[r²SCAN+SOC] α-SnS, hole carriers (remark: The undoped crystal's own electrons and holes change the coefficient by 10 μV/K or more up to 10¹⁸ per cm³ at 900 K, and the second set's often at heavier doping and lower temperature too. Those values hang on the gap, and on giving electrons and holes the same relaxation time. r2SCAN usually makes a gap too narrow. HSE06 gives these bands a gap of 1.17 eV): S (600 K, doping 1e+18 cm⁻³) = 600 μV/K, S (600 K, doping 1e+19 cm⁻³) = 403 μV/K, S (600 K, doping 1e+20 cm⁻³) = 213 μV/K, S (600 K, doping 1e+21 cm⁻³) = 69 μV/K